| Crystal | Space group | Functional | Atomic volume [Å³ per atom] |
|---|---|---|---|
| LiCa7Mg15GaO24 | P3m1, No. 156 | PBE0 | 10.6 |
| Cr23OsO72 | Pm, No. 6 | r²SCAN+rVV10 | 13.7 |